Calculated properties

r2SCAN predicts that GaZnMn₂ (P4/mmm, #123) has a growth of the moments for 1% more volume of 0.68 %.
r2SCAN predicts that KO₂ (Immm, #71) has a growth of the moments for 1% more volume of 0.05 %.